DFT results

* LiMo2O4 (space group Imma): r2SCAN+U+rVV10 shear modulus of elasticity 43 GPa, Young's modulus E 112 GPa
* Mn3V2Si3O12 (space group Ia-3d): r2SCAN+U shear modulus of elasticity 63 GPa, Young's modulus E 167 GPa
* Ca2Ga3Ge (space group P3m1): r²SCAN shear modulus of elasticity 41 GPa, Young's modulus E 99 GPa
* Ca3BN3 (space group P4/mmm): r²SCAN shear modulus of elasticity 31 GPa, Young's modulus E 82 GPa
* Li2Ni2Si (space group R-3m): r²SCAN shear modulus of elasticity 63 GPa, Young's modulus E 147 GPa
* ScPtAl (space group P-62m): GGA-PBEsol shear modulus of elasticity 36 GPa, Young's modulus E 98 GPa
* Sc3Sb2Se (space group Immm): r2SCAN+rVV10 shear modulus of elasticity 48 GPa, Young's modulus E 118 GPa
* SrMo2O4(AsO4)2 (space group P2_1/c): r²SCAN shear modulus of elasticity 33 GPa, Young's modulus E 84 GPa
* CaAs2O6 (space group P6_3/mcm): r²SCAN shear modulus of elasticity 65 GPa, Young's modulus E 167 GPa
* Hf2SbO2 (space group I4/mmm): r²SCAN shear modulus of elasticity 84 GPa, Young's modulus E 215 GPa
* Hf2NiGa3 (space group Cm): r²SCAN shear modulus of elasticity 76 GPa, Young's modulus E 194 GPa
* Na3V3O8 (space group C2/c): r2SCAN+U shear modulus of elasticity 33 GPa, Young's modulus E 85 GPa